{"compound": "Ta₂WCN₂", "space_group": "Amm2, #38", "system": "+1.5% [010] uniaxial strain", "method": "DFT (PBE)", "length of lattice vector a [Å]": 2.898, "lattice parameter b [Å]": 9.324, "unit-cell edge length c [Å]": 5.156, "mass per unit volume [g cm⁻³]": 13.96, "mean nearest-neighbour distance [Å]": 2.074, "smallest first-neighbour distance of tantalum [Å]": 2.179}
{"compound": "YSc₂N₃", "space_group": "C2/m, #12", "system": "+1.5% [010] uniaxial strain", "method": "DFT-LDA", "length of lattice vector a [Å]": 16.74, "lattice parameter b [Å]": 3.281, "unit-cell edge length c [Å]": 5.584, "mass per unit volume [g cm⁻³]": 5.072, "mean nearest-neighbour distance [Å]": 2.251, "smallest first-neighbour distance of scandium [Å]": 2.223}